DFT results

GW (G0W0@HSE06) predicts that SrAg2GeS2Se2 [P1] (-2% biaxial strain in the (010) plane) has a computed min. direct gap of 1.411 eV.